First-principles data

- diamond-cubic Ge (Fd-3m), B on Ge's site next to Sb on Ge's site, at the measured lattice, charge 0: r2SCAN meta-GGA avg. Bader charge (3 Ge sites, 2.7 Å from defect center) 0.12 e, avg. Bader charge (3 Ge sites, 3.3 Å from defect center) -0.01 e, avg. Bader charge (5 Ge sites, 4.1 Å from defect center) -0.01 e, avg. Bader charge (3 Ge sites, 4.8 Å from defect center) -0.01 e, avg. Bader charge (3 Ge sites, 5.2 Å from defect center) 0.00 e, avg. Bader charge (2 Ge sites, 5.6 Å from defect center) -0.01 e